Computed values

| Crystal | Case | Theory | Remark | Result |
|---|---|---|---|---|
| free-standing (100) slab of polar orthorhombic (Pca21) ZrO2 with 6 cation layers | polar c axis, coverage of 2 NH3 per 26 Å² on each face | r2SCAN+rVV10 | not checked against measurements; sensitive to the arrangement of H; the k-mesh can miss a band edge | IP (average of both sides) 4.46 eV |
| freestanding (100)-oriented antipolar Pbca HfO2 thin film with a thickness of 6 cation layers | planes indexed using lattice constants 10.0, 5.2, 5.0 Å, after adsorption of 4 H2O on each face of the 26 Å² cell | r2SCAN+rVV10 | the same calculation in HSE06 missed its lab check; some molecules are loosely bound and turn easily; sensitive to the arrangement of H; the k-mesh can miss a band edge | E_vac − E_VBM(bulk) averaged over both surfaces 7.95 eV |
| a free-standing (001) film of 6 cation layers cut from tetragonal (P42/nmc) Hf0.5Zr0.5O2 | indexed on a 3.6 × 3.6 × 5.2 Å cell, Hf and Zr in alternate planes, in-plane lattice relaxed, with areas as cut, bare | one-shot HSE06 on r2SCAN+rVV10 orbitals and geometries | not checked against measurements; the film left that phase as it relaxed, and what it became depends on the search; the k-mesh can miss a band edge | IP (average of both sides) 9.17 eV; electron affinity averaged over both surfaces 3.40 eV; calculated energy gap (counting any surface states) 5.77 eV |
| free-standing (110)-cut membrane of rutile-structured TiO2 (P42/mnm) comprising 4 cationic layers | -2% equibiaxial strain, adsorbate-free | one-shot HSE06 on r2SCAN+rVV10 orbitals and geometries | not checked against measurements; the k-mesh can miss a band edge | IP (average of both sides) 8.58 eV |